Computed values

a learned potential (on structures that it relaxed and DFT didn't) predicts that Al2O3 (Pbcn) (ion: O, by: vacancy, directions: 1) has a migration barrier for O by vacancies along the easiest path, by a learned potential of 1.35 eV.